Computed values

Formula, System, Method, Remark, Relative contribution of the named vibration to the band [%]
"amorphous SiO₂ after drying (1.4 free OH/nm², with strained, exposed Si)", "band of the Si-O stretch of OH bonded to Si (mixed with the motion of the slab's own bonds; one mode per cell) at the reacting site before the step O-H* + HfCl4 → O-HfCl3* + HCl, 1.5 nm² surface cell", r2SCAN+rVV10, "one small patch, and a learned potential made the glass", 80
"Ru(0001), with a quarter layer of O in hcp hollows (2×2)", "band of the bend of CH bonded to two C and Pt (the 2nd highest in wavenumber of 7 such; one mode per cell) at the reacting site after the step Pt(MeCp)Me3 → Pt(MeCp)Me2* + Me*, 1.0 nm² surface cell", r2SCAN+rVV10, the product may have lower forms, 78
"Ir(111), with a quarter layer of O in fcc hollows (2×2)", "band of the skeletal bend at CH bonded to two C and Ru (mixed with the antisymmetric Ru-C stretch of CH bonded to two C and Ru; skeletal bend at C bonded to two C, Ir and Ru; the lower in wavenumber of 2 such; 4 modes per cell) at the reacting site after the step RuCp2 → C10H9Ru* + H* (RuCp2 dissociates at a C-H bond of a ring), 1.0 nm² cell", r2SCAN+rVV10, the product may have lower forms, 55
hydroxylated (001) face of monoclinic-phase HfO₂ with bridge-bonded OH at an areal density of 7.6 nm⁻², "band of the antisymmetric Mo-O stretch of O bonded to two Hf and Mo (mixed with the symmetric Hf-O stretch of O bonded to two Hf and Mo; the lower in wavenumber of 2 such; one mode per cell) at the reacting site after the step O-H* + O-MoO2Cl* → (O)2MoO2* + HCl (earlier: MoO2Cl2 binds at O-H and loses Cl as HCl), 1.1 nm² surface cell", r2SCAN+rVV10, "the product may have lower forms; less sure, as it couples to atoms that were held", 48
a-InGaZnO₄ terminated by OH at an areal density of 6.9 nm⁻², "band of the twist of CH2 bonded to C and N (mixed with the rock of CH3 bonded to C; the lower in wavenumber of 2 such; one mode per cell) at the reacting site before the step O-H* + O-SiH2(NEt2)* → (O)2SiH2* + HNEt2 (earlier: SiH2(NEt2)2 binds at O-H and loses NEt2 as HNEt2), 1.2 nm² surface cell", r2SCAN+rVV10, "one small patch, and a learned potential made the glass", 78